DFT results

Task: estimate the DFT-r2SCAN result for rubidium aluminum tungstate (RbAlW$_2$O$_8$) (#164).
Answer: crystallographic density D$_x$ 5.01 g/cc, energy relative to competing phases 14 meV/atom and cohesive energy 6.14 eV per atom

Q: What does DFT-r2SCAN give for Hg$_3$PtPd$_2$Ra$_3$ (#189)?
A: The crystallographic density D$_x$ is 10.92 g/cc, the energy relative to competing phases is 62 meV/atom, the cohesive energy is 2.71 eV per atom and the total DOS at the Fermi energy is 0.34 per eV per atom.